DFT results

At the PBEsol level, the (001) alpha-cristobalite silicon(IV) oxide surface in P4_12_12 (d_slab = 8.8 Å) shows an average nearest-neighbor distance of 1.602 angstrom, a z_max − z_min of the slab's atomic positions of 7.872 angstrom and a separation of the closest pair of atoms of 1.529 angstrom. According to PBE, the (010) ordered AlP0.5As0.5 surface in Cm (d_slab = 4.0 Å) has an average nearest-neighbor distance of 2.343 angstrom, a z_max − z_min of the slab's atomic positions of 2.650 angstrom and a separation of the closest pair of atoms of 2.306 angstrom. At the PBEsol level, the (100) ordered Ta0.5Nb0.5As0.5P0.5 surface in Imm2 (d_slab = 8.4 Å) shows an average nearest-neighbor distance of 2.481 angstrom, a z_max − z_min of the slab's atomic positions of 6.997 angstrom and a separation of the closest pair of atoms of 2.348 angstrom. According to PBE, the (010) MnP-type palladium monosilicide surface (d_slab = 5.2 Å) has an average nearest-neighbor distance of 2.409 angstrom, a z_max − z_min of the slab's atomic positions of 3.140 angstrom and a separation of the closest pair of atoms of 2.402 angstrom. According to PBE, the (10-10) InGa5P3As3 surface in P31m (d_slab = 6.0 Å) has an average nearest-neighbor distance of 2.400 angstrom, a z_max − z_min of the slab's atomic positions of 4.826 angstrom and a separation of the closest pair of atoms of 2.335 angstrom. According to PBEsol, the (100) face of PtGe2 (platinum digermanide) in Pnnm (d_slab = 14.4 Å) has an average nearest-neighbor distance of 2.470 angstrom, a z_max − z_min of the slab's atomic positions of 13.56 angstrom and a separation of the closest pair of atoms of 2.441 angstrom. According to PBEsol, the (100) Mn2InB2 surface in Cmmm (d_slab = 7.2 Å) (remark: doubtful) has an average nearest-neighbor distance of 2.042 angstrom, a z_max − z_min of the slab's atomic positions of 6.110 angstrom and a separation of the closest pair of atoms of 1.724 angstrom. According to PBE+D3(BJ), a sheet of WMoS4 in Cm (1 layer) has an average nearest-neighbor distance of 2.405 angstrom, a vertical distance between the top and bottom atoms of 3.143 angstrom, a unit cell dimension a of 3.156 angstrom and a b lattice parameter of 5.467 angstrom. According to PBEsol, the (010) Hg2ZnSTe2 surface in Imm2 (d_slab = 8.8 Å) has an average nearest-neighbor distance of 2.562 angstrom, a z_max − z_min of the slab's atomic positions of 7.293 angstrom and a separation of the closest pair of atoms of 2.378 angstrom. At the PBEsol level, the (110) surface of Ni2AgSn in Fm-3m (6.5 Å film) shows an average nearest-neighbor distance of 2.583 angstrom, a z_max − z_min of the slab's atomic positions of 4.506 angstrom and a separation of the closest pair of atoms of 2.517 angstrom. At the PBEsol level, the (010) RhCo surface in Amm2 (d_slab = 3.7 Å) shows an average nearest-neighbor distance of 2.400 angstrom, a z_max − z_min of the slab's atomic positions of 2.178 angstrom and a separation of the closest pair of atoms of 2.319 angstrom. According to LDA, the (100) surface of BaFe2S4 in I4/m (7.3 Å film) (remark: doubtful) has an average nearest-neighbor distance of 2.223 angstrom, a z_max − z_min of the slab's atomic positions of 6.723 angstrom and a separation of the closest pair of atoms of 2.068 angstrom. At the LDA level, the (11-20) CdMnTe2 surface in P-3m1 (d_slab = 6.1 Å) shows an average nearest-neighbor distance of 2.675 angstrom, a z_max − z_min of the slab's atomic positions of 4.485 angstrom and a separation of the closest pair of atoms of 2.618 angstrom. According to PBE, the (001) cubic dititanium carbide surface (d_slab = 6.5 Å) has an average nearest-neighbor distance of 2.081 angstrom, a z_max − z_min of the slab's atomic positions of 4.441 angstrom and a separation of the closest pair of atoms of 2.063 angstrom. At the PBEsol level, the (010) surface of InGa5P6 in Cm (17.5 Å film) shows an average nearest-neighbor distance of 2.357 angstrom, a z_max − z_min of the slab's atomic positions of 16.37 angstrom and a separation of the closest pair of atoms of 2.318 angstrom. At the PBE level, the (11-20) WZ aluminium arsenide surface (d_slab = 4.0 Å) shows an average nearest-neighbor distance of 2.419 angstrom, a z_max − z_min of the slab's atomic positions of 2.451 angstrom and a separation of the closest pair of atoms of 2.419 angstrom. According to PBE, the (001) surface of rock-salt TaC in Fm-3m (6.7 Å film) has an average nearest-neighbor distance of 2.166 angstrom, a z_max − z_min of the slab's atomic positions of 4.656 angstrom and a separation of the closest pair of atoms of 2.087 angstrom. According to r²SCAN, the (001) face of AlTaO4 (aluminum orthotantalate) in P2/c (d_slab = 9.8 Å) has an average nearest-neighbor distance of 1.861 angstrom, a z_max − z_min of the slab's atomic positions of 8.968 angstrom and a separation of the closest pair of atoms of 1.823 angstrom. At the PBEsol level, the (010) ordered Ga0.8Al0.2As0.8Sb0.2 surface in Cm (d_slab = 8.1 Å) shows an average nearest-neighbor distance of 2.457 angstrom, a z_max − z_min of the slab's atomic positions of 7.069 angstrom and a separation of the closest pair of atoms of 2.425 angstrom. At the PBE level, the (010) MnCoP surface in Pnma (d_slab = 3.4 Å) shows an average nearest-neighbor distance of 2.279 angstrom, a z_max − z_min of the slab's atomic positions of 2.030 angstrom and a separation of the closest pair of atoms of 2.229 angstrom. According to PBE, the (110) ordered K0.5Rb0.5Au surface in Fm-3m (d_slab = 5.8 Å) has an average nearest-neighbor distance of 3.368 angstrom, a z_max − z_min of the slab's atomic positions of 3.525 angstrom and a separation of the closest pair of atoms of 3.281 angstrom. At the PBEsol level, the (11-20) NbVN2 surface in P-6m2 (d_slab = 7.2 Å) shows an average nearest-neighbor distance of 1.999 angstrom, a z_max − z_min of the slab's atomic positions of 5.710 angstrom and a separation of the closest pair of atoms of 1.884 angstrom. At the PBEsol level, the (001) face of Ni (nickel) (d_slab = 6.9 Å) shows an average nearest-neighbor distance of 2.407 angstrom, a z_max − z_min of the slab's atomic positions of 5.100 angstrom and a separation of the closest pair of atoms of 2.407 angstrom. According to r²SCAN, the (110) surface of half-Heusler NbRuSb in F-43m (8.7 Å film) has an average nearest-neighbor distance of 2.543 angstrom, a z_max − z_min of the slab's atomic positions of 6.952 angstrom and a separation of the closest pair of atoms of 2.441 angstrom.